Simulation summary

Q: What does transition-state theory on HSE06-D3(BJ)//r2SCAN+rVV10 give for the reaction O-H* + Mo(C6H6)2 → O-Mo(C6H6)(C6H6·H)* at a full inhibitor layer of bis(dimethylamino)dimethylsilane (bound by SiMe2(NMe2)2 + H* → SiC4H12N* + C2H7N; 2.1 per nm²) on a-SiO2 (4.1 OH/nm²) (surface cell area 1.45 nm², p = 10 Pa) (remark: not checked against measurements; a structure isn't fully relaxed; one patch of a glass that a learned potential made; the product can fall back, so it assumes a further step that takes 1 s; the slab has a lower form; with estimated vibrations)?
A: The log10(net TOF / s⁻¹) at 150 °C, without competing reactions is -28.9, the log10(net TOF / s⁻¹) at 250 °C, without competing reactions is -26.1 and the log10(net TOF / s⁻¹) at 350 °C, without competing reactions is -24.1.

Q: What does ωB97M-V without VV10//ωB97X-D3(BJ) give for gaseous RhBr(CO) (name: bromo(carbonyl)rhodium)?
A: The dipole moment μ is 4.32 D.

Task: estimate the r2SCAN meta-GGA result for an In atom (neighbours O at 2.08, 2.11, 2.14, 2.15 and 2.17 Å; nearest metal Zn at 2.84 Å; 5.93 Å from the defect) at an O vacancy holding one H (charge 0; as H on metal; the missing O was bonded to 2 In and 1 Ga; nearest metals Ga at 1.7 Å, In at 2.3 Å, In at 3.3 Å, Ga at 3.5 Å and Zn at 3.7 Å) in amorphous InGaZnO4 (cooled at 270 K/ps) (remark: not checked against measurements; a learned potential made the glass; this method's Ga and In couplings were 30 to 70% too small in two measured radicals; the isotropic part lacks core polarization; this form is never the stable one in HSE06).
Answer: isotropic ¹¹⁵In HFCC 48.1 MHz, ¹¹⁵In hyperfine coupling tensor principal component (smallest in magnitude) 47.3 MHz, principal hyperfine parameter A_ii of ¹¹⁵In (second largest in magnitude) 48.0 MHz and A_max(¹¹⁵In) (hyperfine principal value of largest magnitude) 49.0 MHz

Q: What does rev-vdW-DF2 give for the reaction Ir(Cp)* + H* → Ir* + CpH* on Al/Ir-terminated IrAl(110) (remark: this method puts whole depositions too far uphill)?
A: The reaction energy E_rxn, non-interacting separate adsorbates is 0.84 eV.

Task: estimate the ωB97M-V//ωB97X-D3(BJ) result for the gas-phase reaction e + InH2F → InHF + H⁺ + 2e (remark: not checked against measurements).
Answer: thermochemical onset at 0 K 16.41 eV

Task: estimate the transition-state theory on r2SCAN-D4//PBE0-D3(BJ) with Lindemann falloff result for the gas-phase reaction Al(C2H5)2(EtCp) → Al(cyclo[C(CH2CH2)CHCHCHCH])(C2H5) + C2H6 (remark: the same calculation in ωB97M-V missed its lab check on main-group rates).
Answer: log10 of the rate constant in s⁻¹ at 300 °C in 100 Pa of N2 -4.4

Q: What does r2SCAN ΔSCF on r2SCAN+rVV10 geometries give for a surface Si atom (bonded to 4 Ni and Si, and to Al of the adsorbate; 0.1 Å above the adsorbate-free surface's top heavy atom; one of 2 alike) beside reacted AlMeCl2 (split into AlCl2 (on Ni and Si) and CH3 (on Si)) on clean NiSi(010) surface (indexed in Pnma with b as the shortest axis) (surface concentration Γ = 0.89 nm⁻²) (remark: its lab check passed, but had no case like this; the thin slab distorts; the surface is metastable, as it has a lower form; other products may be lower)?
A: The Si 2p3/2 core-level binding energy relative to E_F (calibrated against one experimental peak) is 98.66 eV, the ΔBE(Si 2p3/2) vs. the substrate peak is -0.91 eV, the Si 2p3/2 XPS shift due to initial-state effects, measured from the substrate's own peak is -0.75 eV and the final-state (screening) contribution to the Si 2p3/2 binding energy shift from the substrate line is -0.16 eV.

Q: What does optB88-vdW//rev-vdW-DF2 give for adsorbed RhCl(PF3)2 on Rh(111) with preadsorbed Cl at 2.5 atoms/nm² (lateral cell area: 1.57 nm²) (remark: the same calculation in rev-vdW-DF2 missed its lab check on clean surfaces; it may split as it lands)?
A: The energy of adsorption (negative = exothermic) is -3.43 eV and the weakening of adsorption relative to the clean surface (positive if weaker) is -0.03 eV.

Q: What does r2SCAN meta-GGA give for one additional H atom incorporated in an amorphous Ta4N5 matrix (in one cell, at the most stable site, with nearby atoms N 1.03, N 1.99, Ta 2.63 Å away) (remark: a learned potential made the glass)?
A: The vibration frequency of the softest of the three hydrogen modes in a static host is 753 cm^-1, the H vibrational frequency (host atoms fixed, middle of three modes) is 959 cm^-1 and the highest of the three H vibrational frequencies with host atoms fixed is 3140 cm^-1.

Q: What does LAK on r2SCAN geometries give for an O atom (bonded to 4 In at 2.12 to 2.29 Å) in amorphous multicomponent oxide with In, Ga and Zn cations in a mole ratio of 10:1:1 (non-defective cell, melt-quench realization 2) (remark: such values missed their lab check; a learned potential made the glass)?
A: The ¹⁷O C_Q is -2.73 MHz.

Q: What does r2SCAN-D4/SMD//B3LYP-D4 give for aqueous Ge-O scission with H2O2 as the etching species (no O-O cleavage, Ge(OH)3-OGeH3 cluster for GeO2) (3 extra explicit H2O, [etchant] = 1 M, associative pathway) (remark: this method missed its lab check; the vibrations don't confirm a saddle)?
A: The activation free energy from the separated reactants to the first transition state (Ge–O bond formation) at 25 °C is 40.1 kJ mol⁻¹.

Task: estimate the PBE0-D3(BJ)//ωB97X-D3(BJ) result for the gas-phase addition of NH3 to MoO2Br2 to form Mo(NH2O)(OH)Br2 (remark: not checked against measurements; part of the path wasn't followed, so the barrier may be higher).
Answer: enthalpy of the transition state at 298 K relative to the separated reactants for step 1 of 2 on the triplet pathway 263.3 kJ mol⁻¹